Simulation summary

vapor-phase conversion of TaCl5 and Ga(CH3)3 into Ta(CH3)Cl4 and Ga(CH3)2Cl by exchange of ligands / ωB97X-D3(BJ) / transition-state entropy at 298 K and 1 bar (relative to the separated reactants, singlet path, step 1 of 2) -166.9 J/(mol K) / zero-point contribution to the transition-state enthalpy (relative to the separated reactants, singlet path, step 1 of 2) 4.1 kJ/mol
AbC BcA stacking configuration of the parallel MgCl2-on-SnS2 bilayer, anion positions in capital letters, lowest plane first, strained to remove the lattice mismatch / HSE06-D3(BJ) on r2SCAN+rVV10 geometries (remark: not checked against measurements; sensitive to the layer spacing, which this method didn't relax) / energy relative to AbC AbC stacking 1.53 meV per unit cell